At the HSE06+D3 level, KSbI4 in C2/m shows a formation energy of -0.74 eV/atom.

According to r²SCAN, FeGaAs₂ in I4̄2d has a formation energy of -0.11 eV/atom.

According to r²SCAN, LiCdInS₂ in P3m1 has a formation energy of -0.92 eV/atom.

According to r²SCAN, Y2O2S in P63/mmc has a formation energy of -3.51 eV/atom.

According to r2SCAN+rVV10, Hg₂CdSbF₆ in P3̄1m has a formation energy of -1.88 eV/atom.

At the r²SCAN level, tetragonal SrNbO₃ shows a formation energy of -3.09 eV/atom.

According to GGA-PBEsol, ThB₂ in P6/mmm has a formation energy of -0.50 eV/atom.

According to r²SCAN, Pt₄Ag₄Cd in I4/mmm has a formation energy of -0.07 eV/atom.

According to r2SCAN+rVV10, Mg₂HgTe₃ in P3m1 has a formation energy of -0.73 eV/atom.

At the r2SCAN+rVV10 level, Lu₃ScS₂Cl₄ in P3m1 shows a formation energy of -2.24 eV/atom.

According to r2SCAN+rVV10, NICl in C2/m has a formation energy of -0.14 eV/atom.

According to GGA-PBEsol, ScZrTe₂ in P6̄m2 has a formation energy of -1.07 eV/atom.